| Compound | Space group | System | Method | Remark | Result |
|---|---|---|---|---|---|
| AlSb | F-43m | neutral Sb vacancy, 32-atom cell | PBE | doubtful | total spin moment ms of the cell 0.333 μ_B; largest atomic spin magnetic moment 0.015 μ_B |
| rhombohedral BiSbI6 | R3 | ultrathin sheet, 1 ML | PBE+D3(BJ) | - | cleaving energy 0.2 J/m^2 |
| 3C-SiC | F-43m | N substituting for C, 1 in 27 | PBEsol | - | ΔE_sub -0.9 eV |
| monoclinic FeCo2Ni5 | Pm | - | MACE-MPA-0 (machine-learned potential) | - | atomic volume 11 Å³ per atom |
| Mg3Zn2O5 | R-3m | neutral Mg vacancy (site 2 of 2), 40-atom cell, from the pure elements | LDA | doubtful: it includes the strain energy of another functional's geometry | defect formation energy 8.6 eV |
| tetragonal CdZnTe2 | P-4m2 | neutral Cd monovacancy (V_Cd), supercell size: 32 atoms | HSE06+D3(BJ) | - | calculated width of the largest electronic gap close to EF 1.477 eV; calculated ε(lowest unoccupied) − ε(highest occupied) 0.000 eV; total spin moment ms of the cell 2 μ_B; largest atomic spin magnetic moment 0.181 μ_B |
| tetragonal Pb4TeSSe2 | I4/mmm | (100)-oriented surface, 6.2 Å thick film | r2SCAN+rVV10 | doubtful: it includes the strain energy of another functional's geometry | γ_surf 0.3 J/m^2 |
| monoclinic LiSbSe2 | Cm | (010)-oriented surface, 8.4 Å thick film | PET-MAD-S 1.6 (machine-learned potential) | - | γ_surf 0.2 J/m^2 |